Calculations on BaO₆SrZr₂ [Pmc2₁, #26] with DFT-r2SCAN yield a static εr of 44.

With DFT-r2SCAN, we obtain for KAlSi2O6 [P21] a density of 2.42 g/cm3, a formation energy ΔEcp relative to the most competing phases of 45 meV/atom and an atomization energy per atom of 6.08 eV per atom. Experimentally, KAlSi2O6 (leucite, I41/a) has a cohesive energy of 5.7718 eV per atom (atomization enthalpy at 298 K, thermochemical enthalpies). Experimentally, KAlSi2O6 (leucite, tetragonal, I41/a) has a density of 2.47 g/cm³ (approximate).